DFT results

RPBE//r2SCAN+rVV10 run on bare GaAs(111)A(2×2) slab, neutral N atom on As's site, 1.66 nm² cell (remark: r2SCAN+rVV10 missed its lab check) finished: segregation energy from the sixth atomic layer to the second atomic layer (a fourfold site) (negative if favourable) = 0.02 eV, segregation energy from the sixth atomic layer to the second atomic layer (a threefold site) (negative if favourable) = -0.16 eV, segregation energy from the sixth atomic layer to the fourth atomic layer (negative if favourable) = 0.15 eV